Calculated properties

- trigonal BiGeTe3 (space group P-31m, trigonal): AMSET without the carriers' screening of phonons (r2SCAN's bands fitted to HSE06's, with spin-orbit coupling) AMSET thermopower at 600 K for 10¹⁹ cm⁻³ hole doping 194 μV/K, inverse hole lifetime due to polar phonons in the impurity-free crystal at 600 K 106.6 per ps, Fröhlich scattering fraction for holes in the impurity-free crystal at 600 K 91 %, hole conductivity σ_p from AMSET (10¹⁹ holes/cm³, 600 K) 62 S/cm
- Mn3(SeO3)4 (space group P21/c): r2SCAN+U calculated bandgap 1.10 eV
- hexagonal Pd2InTe (space group P-6m2, hexagonal): PBEsol crystal density 9.38 g/cm^3, energy above the convex hull of competing phases 46 meV/atom, DOS at E_F 0.55 per eV per atom
- monoclinic Ag2GeSeS2 (space group Cc, monoclinic): r2SCAN calculated E_g^dir 0.94 eV
- monoclinic InVO4 (space group C2/m, monoclinic): G₀W₀@r2SCAN (with r2SCAN's spin-orbit coupling added) calculated direct bandgap E_g,dir (G0W0 with SOC) 5.51 eV, calculated offset of the smallest direct gap above the band gap in G0W0 with SOC 0.09 eV
- monoclinic NaTe2IO8 (space group C2/c, monoclinic): r2SCAN incompressibility 54 GPa
- La2NiTiO6 (space group P21/c), temperature: 300: HSE06 (remark: without scattering by spins) HSE06 BTE lattice thermal conductivity κ_L in the best-conducting direction at 300 K 4.35 W/(m·K), directionally averaged lattice thermal conductivity κ_L of the isotopically pure crystal at 300 K from the HSE06 phonon BTE 4.08 W/(m·K), phonon thermal conductivity along a at 300 K from the BTE with HSE06 force constants 4.33 W/(m·K), b-axis lattice thermal conductivity at 300 K (HSE06, phonon BTE) 3.56 W/(m·K), HSE06 lattice thermal conductivity κ_lat in the c direction at 300 K from the phonon Boltzmann equation 4.35 W/(m·K)
- monoclinic Al2Si2O7 (space group C2/c, monoclinic): r2SCAN+rVV10 incompressibility 148 GPa
- ZrPdSn (space group F-43m): r2SCAN+rVV10 crystal density 8.26 g/cm^3, energy above the convex hull of competing phases -143 meV/atom, cohesive energy E_c 5.50 eV per atom; vs measured: density = 8.32 g/cm³ (AgAsMg type, powder, X-ray density)
- Ca2Cu6As5 (space group I4/mmm): r2SCAN volume per atom 17.1 Å3/atom
- tetragonal Ag2HgGeS4 (space group I-42m, tetragonal): r2SCAN r2SCAN logarithmically averaged phonon energy ħω_log at a doping of 0.1 holes per atom 8.4 meV
- LiNbO3-type MgSnO3, temperature: 300: HSE06 HSE06 lattice thermal conductivity κ_lat in the c direction at 300 K from the phonon Boltzmann equation 19.30 W/(m·K); vs measured: MgSnO3 (phase not stated): thermal conductivity = 0.0761 W/(cm K) (317.3 K, bulk density 5.18 g/cm3, water absorption 0.26%)
- tetragonal ordered Mg0.5Cd0.5SnP2 (space group I-4, tetragonal): HSE06 calculated E_g^dir 1.67 eV
- tetragonal Fe5Ni7 (space group P4/mmm, tetragonal), double counting: fixed, bands: r2scan, kelvin: 600, wavelength: 5000: r2SCAN+DMFT at 600 K with a fixed double counting energy gap of the paramagnetic phase in the DMFT optical-response calculation 0.0 eV, DMFT reflectance at 5000 nm 87 %, DMFT-calculated linear absorption coefficient for 5000 nm light 35.3 per μm, ratio of DMFT to DFT optical spectral weight up to 0.5 eV 58 %, flat-surface solar absorptivity calculated by DMFT 28.4 %, visible light transmittance of a 10 nm metal film (DMFT) 23 %
- tetragonal Sr2SnO4 (space group P42/ncm, tetragonal): HSE06 low-frequency dielectric constant 14.7
- orthorhombic Ti3O3N2 (space group Cmcm, orthorhombic): HSE06 calculated E_g^dir 2.90 eV, crystal density 4.03 g/cm^3, energy above the convex hull of competing phases 13 meV/atom